DFT results

With DFT (PBEsol), we obtain for the band of the rock of CH3 bonded to C (mixed with the C-C stretch of CH2 bonded to C and Si; wag of CH2 bonded to C and Si; the higher in wavenumber of 2 such; one mode per cell) at the reacting site after the step O-H* + Si(nPr)Cl3 → O-Si(nPr)Cl2* + HCl on a-SiO2 with 4.1 surface OH sites per nm² (simulation cell of 1.5 nm²) (remark: not checked against measurements; one small patch, and a learned potential made the glass; the product may have lower forms; rough, from few k-points) an infrared intensity per cell, sum of the two in-plane polarizations of 33 km/mol. Calculations on the reaction Hf(NEtMe)4 → Hf(NEtMe)3* + NEtMe* (Hf(NEtMe)4 = tetrakis(ethylmethylamido)hafnium) at a full inhibitor layer of acetylacetone (enol) (bound by Hacac → C5H7O2* + ½ H2; 2.7 per nm²) on bare Cu(111) (1.48 nm² cell, gas at 10 Pa) with transition-state theory on rev-vdW-DF2//r2SCAN+rVV10 (remark: not checked against measurements; from a constrained structure, not a true saddle; the inhibitors move aside, over an unknown barrier; the top may be a constrained point on the way into the layer; with estimated vibrations) yield an Arrhenius activation energy of the surface reaction starting from the adsorbed state at 250 °C of 1.05 eV, a log10(k/s⁻¹) from the adsorbed state at 250 °C of 3.0 and a log10 of the reaction probability at 250 °C of -8.9. With HISS, we obtain for oxygen vacancy near the a-Al2O3/a-InGaZnO4 interface (distance from interface 1 into the amorphous Al2O3: 5.1 Å) (remark: one site in one model; one charge is only metastable; a nearby site is lower; a lower state of another sort isn't counted; a lower structure may be missing; the same calculation in HSE06 missed its lab check) a +2/+1 trap level above the valence band edge of amorphous InGaZnO4 of 4.19 eV and a +2/0 trap level above the valence band edge of amorphous InGaZnO4 of 4.12 eV. Calculations on the reaction between adsorbed acetylacetonate and adsorbed atomic oxygen forming CH3C(O)CHC(CH2)O* and OH* on Rh(111) (acac: acetylacetonate) with rev-vdW-DF2 yield a stretched C-H bond length in the TS geometry (bond breaking) of 1.43 Å, a TS H···O distance (bond formation) of 1.35 Å, an imaginary frequency of the transition state (magnitude, rigid slab) of 1505 cm⁻¹, a q_Bader(ads) at the TS of -1.21 e and a zero-point energy correction to the forward activation energy of -0.17 eV. With HISS, we obtain for N_i in monoclinic indium gallium zinc oxide (InGaZnO4) (space group P2/m, no. 10) (ordered cation arrangement, net magnetization 2 μB (q = +1), 1 μB (q = 0), local-minimum rather than ground-state structure for q = +1) (remark: one charge is never the lowest (negative U); such values missed their lab check) a luminescence band width at 0 K for capture of a hole by the defect with charge 0 of 0.52 eV. Calculations on gaseous LaHEt (name: ethylhydridolanthanum) with ωB97M-V//ωB97X-D3(BJ) (remark: not checked against measurements) yield an EA_ad (rearranged anion structure) of 0.66 eV. With r2SCAN-D4//ωB97X-D3(BJ), we obtain for the gas-phase electron-impact dissociative ionization e + CH3Br → CH3⁺ + Br + 2e a thermochemical threshold at 0 K of 12.97 eV. Calculations on an extra In atom in amorphous sp²-bonded BN (mean over cells' lowest sites) with DFT (r2SCAN) (remark: not checked against measurements; the glass is a bond-switching model; charge or spin leaves the guest in some cells; inside a band) yield a charge-state transition level (+1/+2) referenced to the VBM of -0.54 eV. With LAK on r2SCAN geometries, we obtain for an H atom (neighbours In at 2.05 Å (which has 6 O), In at 2.19 Å (5 O); nearest O at 1.81 and 2.40 Å) at an O vacancy holding two H (charge +1; as two H on metals; the missing O was bonded to 1 In and 2 Ga; nearest metals Ga at 1.8 Å, In at 2.4 Å, In at 3.1 Å, Ga at 3.3 Å and Ga at 3.4 Å) in amorphous In-Ga oxide (In:Ga = 1:2) (remark: a learned potential made the glass; this form is never the stable one in HSE06) a s-projected atomic spin population (PAW sphere) of 0.207 electrons. With transition-state theory on PBE0-D3(BJ), we obtain for the gas-phase reaction AlH2(NHMe) → AlH + MeNH2 (remark: not checked against measurements) a log10 of the first-order rate coefficient at the high-pressure limit, in s⁻¹, at 200 °C of -16.3, a log10 of the first-order rate coefficient at the high-pressure limit, in s⁻¹, at 300 °C of -11.1 and a log10 of the first-order rate coefficient at the high-pressure limit, in s⁻¹, at 400 °C of -7.4. Calculations on OH-covered Si-terminated Mo5Si3(110) (A = 1.01 nm²) with RPBE//rev-vdW-DF2 (remark: not checked against measurements; the surface itself rearranges) yield an E_f per adsorbate at 19.9 nm⁻² (average, referenced to H2O(g) and H2(g)) of 0.07 eV. Calculations on an O atom (bonded to 4 Hf at 2.03 to 2.54 Å; 0.2 Å from the defect's centre; 4.2 Å into the amorphous HfO2 from the electrode's outer plane) at an O vacancy (4.2 Å into the amorphous HfO2 from the electrode's outer plane) in a stack of amorphous HfO2 film with TiN(001) top and bottom electrodes and 5.2 × 10¹⁴ cm⁻² of extra oxygen with r2SCAN ΔSCF (remark: atoms' shifts narrowly missed their lab check; one small model of the interface; the stack has a lower, rebuilt form; includes a wider rearrangement of the stack; atoms move off their sites; the defect has rebonded away from its first site; the shift's zero is unsure by a few tenths of an eV) yield an O 1s XPS chemical shift from the mean binding energy 3–5.5 Å from the metal electrode in defect-free amorphous HfO2 of 0.39 eV. With HSE06+rVV10 on r2SCAN+rVV10 geometries, we obtain for one Bi atom on free-standing pristine monolayer 1T-HfSe2 (remark: not checked against measurements; may not be converged; assumes that the spin changes freely) an energy barrier for passing through the monolayer from the landing site of 3.07 eV. With optB88-vdW//rev-vdW-DF2, we obtain for Al(acac)(CH3)2 adsorbed on Al-terminated θ-CuAl2(001) (acac: acetylacetonate) (remark: the same calculation in rev-vdW-DF2 missed its lab check on binding energies) a ΔG_ads (harmonic approximation, 200 °C, 10 Pa) of -0.55 eV, a ΔG_ads (harmonic approximation, 300 °C, 10 Pa) of -0.21 eV and a ΔG_ads (harmonic approximation, 400 °C, 10 Pa) of 0.12 eV. Calculations on the [1-100]-oriented open step edge on the (0001) face of hexagonal Ru (space group P63/mmc, no. 194) (unreconstructed monatomic steps, vicinal (11-26) surface, terrace width 4.0 Å, averaged over the two alternating steps) with DFT (PBEsol) (remark: the same calculation in r2SCAN+rVV10 missed its lab check) yield a formation energy per step-edge period of 1265 meV and a formation energy per unit length of step edge of 271.9 meV/Å. With rev-vdW-DF2, we obtain for the band of the Sn-H stretch of SnH bonded to three Si (one mode per cell) at the reacting site before the step Cl* + H* → HCl(g) (at neighbouring atoms of two dimers in one row (Si-Cl and Sn-H)) on 2×1 Si(001) surface (clean except at the reaction site) (simulation cell of 2.4 nm²) (remark: not checked against measurements) an IR intensity per cell with the field normal to the surface of 31 km/mol. Calculations on an O atom (bonded to 3 Ga; 3.67 Å from the defect) at interstitial H (charge -1; as a hydroxyl; nearest metals Ga at 2.3 Å, Ga at 2.5 Å, Ga at 2.6 Å, Zn at 3.1 Å and Zn at 3.1 Å) in amorphous Ga-Zn-O with Ga:Zn = 1:2 with LAK on r2SCAN geometries (remark: such values missed their lab check; a learned potential made the glass; metals trap two of the electrons, and in HSE06 such forms are almost never as stable as charge +1) yield a ¹⁷O quadrupolar coupling constant C_Q of 5.64 MHz. With DFT (r2SCAN), we obtain for an In atom (with a share of the trapped electrons; neighbours O at 2.14, 2.16, 2.28 and 2.60 Å; nearest metal In at 2.84 Å; 4.36 Å from the defect) at interstitial H (charge -1; as a hydroxyl; nearest metals Ga at 2.4 Å, In at 2.5 Å, In at 2.6 Å, Zn at 2.7 Å and In at 3.0 Å) in amorphous phase of In-Ga-Zn-O with 2:1:1 cation stoichiometry (remark: a learned potential made the glass; it may ionize in a larger cell; metals trap two of the electrons, and in HSE06 such forms are almost never as stable as charge +1) a change in atomic-sphere s occupancy Δns (same atom, with the defect minus without) of 0.22. Calculations on an O vacancy near the interface of SiO2 on Si0.75Ge0.25(001) strained to Si (0.9 Å into the Si0.75Ge0.25 from interface 1, total charge 0, reaction: Si-Si + HF → Si-F + H-Si) with RPBE (remark: one path at one site in one model; not checked against measurements) yield a barrier height for the reverse reaction of 2.02 eV. Calculations on O-deficient site (V_O) with added H close to the a-Al2O3/a-SiO2 interface (distance from interface 1 into the amorphous Al2O3: 1.2 Å) with TASK (remark: one site in one model; a metastable level in HSE06; the same calculation in HSE06 missed its lab check) yield a +1/0 trap level above the valence band edge of amorphous Al2O3 of 4.25 eV and a 0/-1 trap level above the valence band edge of amorphous Al2O3 of 3.18 eV. Calculations on the band of the wag of CH2 bonded to C and S (mixed with the rock of CH3 bonded to C; one mode per cell) at the reacting site after the step EtSH → SEt* + H* (EtSH dissociates at a bond to H) on adsorbate-free Co(0001) (simulation cell of 0.8 nm²) with DFT (PBEsol) (remark: not checked against measurements; the product may have lower forms) yield an IR intensity per cell with the field normal to the surface of 11 km/mol. With ωB97M-V//ωB97X-D3(BJ), we obtain for the gas-phase dissociation BCl3(thf)⁻ (rearranged) → BCl2(thf)⁻ (rearranged) + Cl (thf: tetrahydrofuran) (remark: not checked against measurements) a dissociation energy D_0 of 5.32 eV. With PBE0-D3(BJ)//ωB97X-D3(BJ), we obtain for gaseous Mo(OSiH2OSiH2OH)(N(CH3)2)3 a triplet energy relative to the singlet state of 25.2 kJ mol⁻¹. With transition-state theory on HSE06-D3(BJ)//r2SCAN+rVV10, we obtain for the reaction [C4H9S]* + Ru(tmm)(CO)3 → [C4H9S]Ru(tmm)(CO)2* + CO (Ru(tmm)(CO)3 = tricarbonyl(trimethylenemethane)ruthenium) at a full inhibitor layer of butanethiol (bound by BuSH + OH* → C4H9S* + H2O; 2.7 per nm²), less one molecule per cell, on a-TiO2 slab with 4.1 surface OH per nm² (surface cell area 1.46 nm², p = 10 Pa) (remark: not checked against measurements; from a constrained structure, not a true saddle; one patch of a glass that a learned potential made; with estimated vibrations) a log10(net TOF / s⁻¹) at 150 °C, without competing reactions of -4.9, a log10(net TOF / s⁻¹) at 250 °C, without competing reactions of -4.1 and a log10(net TOF / s⁻¹) at 350 °C, without competing reactions of -3.5. With a collision-limit estimate on ωB97M(2)//PBE0-D3(BJ), we obtain for the gas-phase reaction InMe2(SiH3) → InMe(SiH3) + Me (remark: not checked against measurements) a log10 of the upper limit to the high-pressure-limit rate constant (s⁻¹) at 200 °C of -12.1, a log10 of the upper limit to the high-pressure-limit rate constant (s⁻¹) at 300 °C of -6.9 and a log10 of the upper limit to the high-pressure-limit rate constant (s⁻¹) at 400 °C of -3.3. With CCSD(T)//ωB97X-D3(BJ), we obtain for the Cl⁻ + SbO2⁺ ion-pair channel of gas-phase SbO2Cl under electron impact (remark: not checked against measurements; a ground state's spin is unsure) a thermochemical threshold at 0 K of 9.38 eV. Calculations on NH3-covered Al-terminated γ-TiAl(110) (A = 1.37 nm²) with harmonic free energies on rev-vdW-DF2 (remark: not checked against measurements; rough, and ignores reactions) yield a θeq(200 °C, 10 Pa NH3) of 0.0 per nm², a θeq(300 °C, 10 Pa NH3) of 0.0 per nm² and a θeq(400 °C, 10 Pa NH3) of 0.0 per nm². With rev-vdW-DF2, we obtain for the surface reaction CHNH_ads → HCN_ads + H_ads on NiSi(010) terminated by both Ni and Si atoms (axis convention b < a < c) a stretched N-H bond length in the TS geometry (bond breaking) of 1.45 Å, an imaginary frequency of the transition state (magnitude, rigid slab) of 1380 cm⁻¹, a q_Bader(ads) at the TS of -1.52 e and a zero-point energy correction to the forward activation energy of -0.19 eV. With binary-encounter-Bethe (BEB) theory on Hartree-Fock orbitals with an ωB97M-V threshold, we obtain for gaseous Ti(C5Me5) (name: (pentamethylcyclopentadienyl)titanium) (remark: not checked against measurements; Hartree-Fock's electronic state may differ from DFT's; a ground state's spin is unsure) a total electron-impact ionization cross section at 8 eV of 1.85 Å², a total electron-impact ionization cross section at 10 eV of 3.44 Å², a total electron-impact ionization cross section at 12 eV of 4.93 Å², a total electron-impact ionization cross section at 15 eV of 7.20 Å², a total electron-impact ionization cross section at 20 eV of 12.8 Å² and a total electron-impact ionization cross section at 30 eV of 20.8 Å². With transition-state theory on RPBE with PBEsol's prefactor, we obtain for a single Cu adatom on Zr(0001) (remark: the same calculation in r2SCAN+rVV10 missed its lab check on barriers; the program warned about an electronic state; the slab's magnetism may be an artefact; only a scale, as the barrier is under 3 kT) a hop frequency per pathway in the easiest direction at 25 °C of 1.5e+11 s⁻¹, a hop frequency per pathway in the easiest direction at 100 °C of 2.5e+11 s⁻¹, a hop frequency per pathway in the easiest direction at 250 °C of 4.4e+11 s⁻¹ and a hop frequency per pathway in the easiest direction at 400 °C of 6.1e+11 s⁻¹. Calculations on an isolated pair of neutral Ca and Ru atoms (lowest electronic state found, relative to the separate atoms) with scalar-relativistic Hartree-Fock (remark: not checked against measurements) yield an interatomic potential energy U(r) at r = 2 Å of 2.970 eV. Calculations on gaseous Ta(OMe)⁺ (quartet, cation of: methoxotantalum) with r2SCAN-D4//ωB97X-D3(BJ) (remark: the doublet is spin-contaminated, so the true gap may differ much; a ground state's spin is unsure) yield an electronic energy of the doublet relative to the quartet of 0.17 eV.